| formula | symmetry | method | ρ [g/cm³] | E_coh [eV per atom] | total DOS at the Fermi energy [per eV per atom] |
|---|---|---|---|---|---|
| CuGeLiMg | F-43m, No. 216 | DFT (PBE) | 4.68 | 2.81 | 0.15 |